Simulation summary

CsGdCdO3 [Cmcm] by DFT-r2SCAN => volume 20.7 Å³ per atom
Sc3AlO [Cmcm] by DFT-r2SCAN => shear modulus 74.8 GPa, Young's modulus 181 GPa, Poisson ratio 0.21, density 3.45 g/cm³, hydrostatic bulk modulus 103 GPa, universal anisotropy index 0.11
NaLiNbCl6 [P-31c] by r2SCAN+rVV10 => magnetisation 0.056 T
VAuGa [P21/m] by DFT-r2SCAN => energy of formation -0.23 eV per atom
Y₅Pd₄Cu [P4/mmm] by DFT-r2SCAN => mean Bader charge (Y) 1.62 e, mean Bader charge (Pd) -1.66 e, mean Bader charge (Cu) -1.47 e
RbKIn₂Te₄ [I422] by r2SCAN+rVV10 => hole mass (in the ab plane) 0.64 m_e, hole mass (along c) 1.1 m_e
SrAu [P21/m] by DFT-r2SCAN => permittivity at 633 nm (ε1) -6.5, permittivity at 633 nm (ε2) 7.4
YCo2Si2 [I4/mmm] by DFT-r2SCAN => absorption of a small sphere in water (400 to 700 nm) 18 μm²/μm³, absorption of a small sphere in water (700 to 1350 nm) 7.2 μm²/μm³
CuV2Se4 [Fd-3m] by DFT-r2SCAN => mean Bader charge (Cu) 0.50 e, mean Bader charge (V) 1.40 e, mean Bader charge (Se) -0.83 e
Hg₂CdMnO₆ [P1̄] by r2SCAN+U => sizes of spin moments (with spin-orbit coupling, Mn) 0.84 μB
AgSbF4 [I41md] by DFT-r2SCAN => mean Bader basin volume (Ag) 23.2 Å³, mean Bader basin volume (Sb) 14.9 Å³, mean Bader basin volume (F) 16.1 Å³
Ca₂Mn₂C₂N [C2/m] by DFT-r2SCAN => bulk modulus 106 GPa